DFT results

formula	space group	functional	calculated band gap including spin-orbit coupling [eV]
La2 Sr1 Te3	P-3m1, no. 164	hybrid DFT (HSE06)	0.00